{"formula": "AlN(0001) with NH2 on three in four of the top Al atoms and NH3 on the rest", "case": "recoil ejection of NH3 from the surface, kick along the outward normal to the group NH3 as a whole, which has 1 N-Al bond to the surface and whose N lies 0.61 Å below the highest atom, 1.00 nm² cell at 0 K", "xc": "r2SCAN", "length of its N-Al bond to the surface (before the kick) [Å]": 1.93, "mean N-H bond length within the group (before the kick) [Å]": 1.04, "total Bader charge of the group (before the kick) [e]": -0.06, "Bader charge of the kicked N (before the kick) [e]": -1.57, "mean Bader charge of the Al bonded to it (before the kick) [e]": 2.40}